Calculated properties

formula & symmetry & theory & remark & relative energy E$_{rel}$ (reference: I$\bar{4}$ structure) [meV/atom] \\
\hline
LiH$_{2}$N & P$\bar{4}$2$_{1}$m & SCAN & doubtful: it includes the strain energy of another functional's geometry & 21.23 \\